Computed values

We ran HISS on Au(Zn) in zinc blende ZnSe [F4̄3m, cubic] (net magnetization 2 μB (q = +1), 1 μB (q = 0)) (remark: from an extrapolated curve; such barriers missed their lab check, and real ones can be far lower) and found that its classical activation energy for hole capture at charge 0, from the CC diagram is 0.00 eV and its Marcus barrier for hole capture in charge state 0 is 0.00 eV.
We ran DFT-r2SCAN on the Va(N)-Ca(Al) associate in wurtzite aluminium nitride [P6₃mc, hexagonal] (net magnetization 1 μB (q = +1), 0 μB (q = 0)) (remark: such barriers missed their lab check, and real ones can be far lower) and found that its classical electron trapping barrier from configuration-coordinate potential energy curves, defect charge +1 before capture is 2.41 eV, its activation barrier for capture of an electron at charge +1, Marcus model is 1.24 eV and its Marcus barrier for hole capture in charge state 0 is 0.00 eV.
When the Fᵢ-Hf(Si) associate in α-quartz silicon(IV) oxide [P3₂21, trigonal] (μ_tot(q = 0) = 1 μB, μ_tot(q = -1) = 0 μB, q = 0 in a metastable atomic configuration) is calculated with DFT-HSE06 (remark: the carrier changes its orbital on the way; from an extrapolated curve; such barriers missed their lab check, and real ones can be far lower), the classical activation energy for hole capture at charge -1, from the CC diagram is 0.02 eV.
When Tc(Ge) in tetragonal germanium oxide (net magnetization 1 μB (q = +2), 2 μB (q = +1)) is calculated with DFT-HSE06 (remark: from an extrapolated curve; such barriers missed their lab check, and real ones can be far lower), the classical electron trapping barrier from configuration-coordinate potential energy curves, defect charge +2 before capture is 2.01 eV.
When Os(In) in bixbyite indium sesquioxide [Ia3̄, cubic] (In site surrounded by 6 O atoms averaging 2.18 Å away, m_tot(q = +3) = 2 μB, m_tot(q = +2) = 3 μB, q = +3 not in its ground-state configuration) is calculated with DFT-HSE06 (remark: the carrier changes its orbital on the way; such barriers missed their lab check, and real ones can be far lower), the classical electron trapping barrier from configuration-coordinate potential energy curves, defect charge +3 before capture is 0.53 eV and the activation barrier for capture of an electron at charge +3, Marcus model is 0.64 eV.
When Ruᵢ in ZB gallium monoarsenide (net magnetization 1 μB (q = +1), 2 μB (q = 0)) is calculated with DD-r²SCAN (remark: the carrier changes its orbital on the way; such barriers missed their lab check, and real ones can be far lower), the classical electron trapping barrier from configuration-coordinate potential energy curves, defect charge +1 before capture is 0.94 eV, the activation barrier for capture of an electron at charge +1, Marcus model is 0.67 eV and the Marcus barrier for hole capture in charge state 0 is 0.17 eV.
We ran DD-r²SCAN on the Si(N)-Al(Si) associate in β-trisilicon tetranitride (N site surrounded by 3 Si atoms averaging 1.73 Å away, m_tot(q = +3) = 1 μB, m_tot(q = +2) = 0 μB, q = +3 not in its ground-state configuration) (remark: it has rearranged away from the named sites; one charge is never the lowest (negative U); such barriers missed their lab check, and real ones can be far lower) and found that its classical activation energy for hole capture at charge +2, from the CC diagram is 0.04 eV and its Marcus barrier for hole capture in charge state +2 is 0.04 eV.
When the Oᵢ-Zn(Si) associate in diamond cubic elemental silicon (μ_tot(q = 0) = 0 μB, μ_tot(q = -1) = 1 μB, q = 0 in a metastable atomic configuration) is calculated with DD-r²SCAN (remark: from an extrapolated curve; such barriers missed their lab check, and real ones can be far lower), the classical electron trapping barrier from configuration-coordinate potential energy curves, defect charge 0 before capture is 0.04 eV.
We ran HISS on Nb(Ga) in zinc blende gallium monophosphide (net magnetization 1 μB (q = +1), 2 μB (q = 0)) (remark: from an extrapolated curve; such barriers missed their lab check, and real ones can be far lower) and found that its classical activation energy for hole capture at charge 0, from the CC diagram is 0.35 eV.
We ran DFT-r2SCAN on the Va(O)-N(O) associate in monoclinic hafnium dioxide (at O sites with 4 Hf neighbors (average 2.20 Å) and 3 Hf neighbors (average 2.08 Å), spin moment 0 μB in the +1 charge state and 1 μB in the 0 charge state) (remark: from an extrapolated curve; such barriers missed their lab check, and real ones can be far lower) and found that its classical electron trapping barrier from configuration-coordinate potential energy curves, defect charge +1 before capture is 0.02 eV.
When Hᵢ in zinc blende aluminium arsenide (net magnetization 1 μB (q = 0), 0 μB (q = -1)) is calculated with DD-r²SCAN (remark: one charge is never the lowest (negative U); from an extrapolated curve; such barriers missed their lab check, and real ones can be far lower), the classical electron trapping barrier from configuration-coordinate potential energy curves, defect charge 0 before capture is 0.19 eV, the activation barrier for capture of an electron at charge 0, Marcus model is 0.29 eV, the classical activation energy for hole capture at charge -1, from the CC diagram is 0.00 eV and the Marcus barrier for hole capture in charge state -1 is 0.01 eV.
When a vacant C site next to vanadium on the Si site in 4H-carborundum (at the hexagonal C site and the quasi-cubic Si site, total magnetic moment 0 μB (charge -1) and 1 μB (charge -2), metastable state of charge -1) is calculated with DD-r²SCAN (remark: may be a broken-symmetry spin state; from an extrapolated curve; such barriers missed their lab check, and real ones can be far lower), the classical electron trapping barrier from configuration-coordinate potential energy curves, defect charge -1 before capture is 0.25 eV.